Calculated properties

r²SCAN+rVV10 run on barium cadmium silicide BaCdSi in P4/nmm finished: calculated band gap = 0.00 eV
r²SCAN+rVV10 run on cesium tin phosphide Cs2SnP2 in Ibam finished: calculated band gap = 1.57 eV